First-principles data

Formula  Symmetry  Functional  Density of states within about 0.4 eV of the Fermi level [states/eV per atom]
NbFeGe  Pnma  r²SCAN  0.681
SrCo<sub>2</sub>P<sub>4</sub>  I4/mmm  PBEsol  0.539